DFT results

formula, space group, case, method, remark, result
SrSbNO2, Ima2, -, HSE06, -, volume 13.0 Å³ per atom
VMoSSe3, P3m1, -, rVV10, without LO-TO splitting, top optical phonon 403 cm⁻¹
MoTa2W3, P4/mmm, -, PET-MAD-S 1.6 (machine-learned potential), -, elastic constant C44 81.31 GPa; Poisson's ratio (Hill average) 0.323; longitudinal speed of sound in a polycrystal 4.210 km/s; transverse speed of sound in a polycrystal 2.152 km/s; elastic Debye temperature 282.1 K
Au2HgPbTe4, I-42m, -, r2SCAN, -, density 7.952 g/cm³; mean distance to the nearest neighbour 2.769 Å; lattice constant a 6.537 Å; lattice constant c 12.82 Å; mean distance from the Pb site to its 4 nearest neighbours 2.972 Å
ZrScRu2Co4C2, I4/mmm, -, r2SCAN, -, energy of formation -0.24 eV per atom
MgPt5, Cmmm, +0.75% uniaxial strain along [100], r2SCAN, -, lattice constant a 3.969 Å; lattice constant b 11.87 Å; lattice constant c 3.880 Å; density 18.16 g/cm³; mean distance to the nearest neighbour 2.746 Å; shortest distance from Pt to its first shell of neighbours 2.726 Å
CrRh3, Pm-3m, -, SCAN, doubtful: it includes the strain energy of another functional's geometry, energy of formation -0.20 eV per atom
SnZrCl6, R-3, +0.8% uniaxial strain along [0001], PBEsol, without LO-TO splitting, top optical phonon 321 cm⁻¹